Simulation summary

* MnIrZn$_{4}$ intermetallic in Immm, no. 71: DFT-r2SCAN (remark: not the ground state) average volume per atom 13.7 Å3/atom
* Ag$_{2}$HgGeS$_{4}$ in Pmn2$_{1}$, no. 31, in the Ag$_{2}$HgGeSe$_{4}$ lattice: DFT-r2SCAN mean nearest-neighbor separation 2.420 Å, average S-site bond length (4 nearest neighbors) 2.597 Å
* PbCO$_{3}$ (lead carbonate) in Pmmn, no. 59: mTASK calculated E$_{g}$ (direct) 5.162 eV [observed: PbCO3 (Pnma): band gap = 4.4 eV]
* MoMnOsZn intermetallic in F$\bar{4}$3m, no. 216: rVV10 DOS within ~0.2 eV of E$_{F}$ 0.738 states/eV per atom, Fermi velocity averaged over the Fermi surface 2.635 10⁵ m/s, spin polarization near the Fermi level -69.15 %, largest local magnetic moment (spin contribution) 0.945 Bohr magnetons
* NaPtTl$_{2}$F$_{6}$ (sodium platinum thallium fluoride) in I4/mmm, no. 139: rSCAN DOS within ~0.2 eV of E$_{F}$ 0.510 states/eV per atom
* Ca$_{2}$CuO$_{3}$ (dicalcium cuprate) in Immm, no. 71, pressurized to 10 GPa: DFT-r2SCAN distance from Ca to its farthest first-shell neighbor 2.433 Å, dilatation ΔV/V -6.929 %
* HfNiSi$_{3}$ (hafnium nickel silicide) in Cmmm, no. 65: DFT-r2SCAN average volume per atom 14.7 Å3/atom
* W2CrSe4Te2 in P3m1, -0.75% biaxial strain in the (0001) plane: GW (G0W0@PBE) calculated E$_{g}$ (direct) 0.941 eV
* CdSe in Fm-3m: MACE-MPA-0 (machine-learned potential) (remark: doubtful: it includes the strain energy of another functional's geometry) total energy with respect to the NiAs structure type -33.82 meV per atom
* Sr$_{2}$HfPbO$_{6}$ (strontium hafnium lead oxide) in R3, no. 146: G0W0+BSE binding energy of the lowest Q = 0 exciton 0.512 eV, n$_{BSE}$(589 nm) 2.223
* MnAl (manganese aluminum) in P4/mmm, no. 123: MS-PBEl DOS within ~0.2 eV of E$_{F}$ 0.505 states/eV per atom, Fermi velocity averaged over the Fermi surface 5.074 10⁵ m/s, spin polarization near the Fermi level -41.98 %, largest local magnetic moment (spin contribution) 2.591 Bohr magnetons [observed: MnAl (τ, P4/mmm): ordered moment = 1.94 μB (for Mn)]
* Cu4AgAl5 in P4/mmm, +1.2% uniaxial strain along [110]: DFT-r2SCAN (remark: doubtful: the cells may differ in a second way, such as a distortion that only some of them made, so their differences needn't come from the stated change) unit cell dimension a 2.860 Å, lattice constant c 16.73 Å, smallest first-neighbour distance of copper 2.549 Å, distance from Cu to its farthest first-shell neighbor 2.860 Å, mean transverse normal strain -0.858 %
* CaCd$_{2}$SSe$_{2}$ in Imm2, no. 44: PET-OMat-S (machine-learned potential) G$_{VRH}$ 9.65 GPa, isotropic Young's modulus in the Voigt–Reuss–Hill (VRH) scheme 26.89 GPa, Voigt-Reuss-Hill Poisson ratio ν$_{VRH}$ 0.394, polycrystalline P-wave velocity 3.645 km s⁻¹, polycrystalline transverse sound velocity 1.527 km s⁻¹, Debye temperature (elastic) 164.7 K
* orthorhombic tin selenide in Pnma, no. 62: rev-vdW-DF2 onset energy of strong light absorption (abs. coeff. 10/μm) 1.270 eV, spectral reflectance at 589 nm 53.05 %, real part of the complex refractive index at 589 nm 4.917, optical constant k at λ = 589 nm 2.623, real part of the complex refractive index at 193 nm 0.914, optical constant k at λ = 193 nm 1.840 [observed: refractive index = 3.8 (at 589 nm)]
* PbSn4HgSe6 in P2/m, +3% biaxial strain in the (010) plane: DFT-r2SCAN calculated band gap E$_{g}$ 0.00 eV
* CsMg2Pb2As3 in Pmmm: TASK DOS within ~0.2 eV of E$_{F}$ 0.077 states/eV per atom